First-principles data

| Crystal | Case | Theory | C_Q(⁶⁹Ga) [MHz] | Voronoi atomic spin population ρ [electrons] |
|---|---|---|---|---|
| gallium nitride (GaN) | Rh in an interstitial position, charge +2, spin 1/2, about Cs symmetry, nucleus: Ga with 4 N at 1.82 to 2.07 Å and 1 Rh at 2.29 Å, 2.29 Å from the atom with the most spin | DD-PBE0 on HSE06 geometries | -67.2 | -0.003 |